Computed values

crystal	system	theory	remark	energy barrier for migration along [-101] of the pair formed by Mg on an Ir site and an Ir vacancy [eV]	energy barrier for migration along [1-21] of the pair formed by Mg on an Ir site and an Ir vacancy [eV]
Mg hopping along the Ir/TiN coincidence interface (Ir(111) ∥ TiN(111), Ti-terminated)	16:13 surface unit cells, twist angle 13.9°, in-plane strain in TiN of 0.8% and 0.8%	RPBE	the same calculation in r2SCAN missed its lab check; an idealized interface; metastable, as the host can rebuild around the defect	2.34	2.34